DFT results

According to HSE06 hybrid DFT, Ti5Zn4Al (P4/mmm) has a near-Fermi-level density of states (DOS, window half-width ≈ 0.2 eV) of 0.366 states/eV per atom and a spin polarization near the Fermi level of 21.63 %. At the HSE06 hybrid DFT level, Li₂BiSbTe₄ (P2/m) shows a calculated width of the largest electronic gap close to E_F of 1.298 eV and a calculated energy gap between occupied and unoccupied states of 1.298 eV. At the DFT-LDA level, a Pb dopant on a Ga site (Pb_Ga) in Cr₂GaC MAX phase (P6₃/mmc) (substituted fraction x = 1/8) shows a near-Fermi-level density of states (DOS, window half-width ≈ 0.4 eV) of 1.064 states/eV per atom, a net spin magnetization integrated over the cell of 0.020 μB and a highest spin magnetic moment among all atomic sites of 0.103 μB. At the r2SCAN+D3(BJ)-ATM level, a (100) film of Ta₆Nb (~10 Å slab cut parallel to the {210} planes of the cubic parent structure) shows a near-Fermi-level density of states (DOS, window half-width ≈ 0.2 eV) of 1.222 states/eV per atom. At the r2SCAN meta-GGA level, a Zr₄PtCu(110) slab (P4/mmm) (thickness t = 4.6 Å) shows a surface energy per unit area of 1.75 J/m^2. According to PET-OMat-S (machine-learned potential), the neutral Ga self-interstitial (Gaᵢ) in SrPt₂GaGe (P4/nmm) (30-atom supercell, referenced to the pure elements) has a formation energy E_f of 1.40 eV. At the DFT (PBEsol) level, ZnHgGe₂P₂As₂ (P1) (remark: doubtful: the gap is so narrow that the bands may be inverted) shows a reciprocal of the direction-averaged inverse hole effective mass of 0.151 m₀. According to r2SCAN meta-GGA, a Co₄Pd(11-20) slab (R-3m) (thickness t = 7.6 Å) has a mean distance to the closest neighbouring atom of 2.379 angstrom, a distance between the top and bottom atomic planes of the slab of 6.984 angstrom and a minimum distance between any two atoms of 2.294 angstrom.